DFT results

[r2SCAN with HSE06 band edges] Ag₂HgGeS₄ [Pc], F_S center, 2a position with (x, y, z) = (0.37, 0.33, 0.27): transition level above valence band (+1/0) = 1.52 eV, transition level below conduction band (+1/0) = 0.01 eV, transition level above valence band (0/-1) = 1.53 eV, transition level below conduction band (0/-1) = 0.00 eV